crystal & space group & method & E$_f$ [eV per atom] \\
\hline
Al3 Bi1 Te6 & P$\bar{3}$1c, #163 & r²SCAN+rVV10 & -0.43 \\
Er1 O4 Ru1 & P2$_1$/c, #14 & r2SCAN & -2.34 \\
Sn2Sb2O5 & P2/m & r²SCAN+rVV10 & -1.41 \\
C1 O5 Te1 & C2/m, #12 & r²SCAN+rVV10 & -1.00 \\